DFT-r2SCAN gives NbSbZr (I4/mmm, #139) a net moment of 0.00 μB/atom.
DFT-PBE predicts that C<sub>3</sub>Ge<sub>2</sub>Ta<sub>5</sub> (R-3m, #166) has a net moment of 0.00 μB/atom.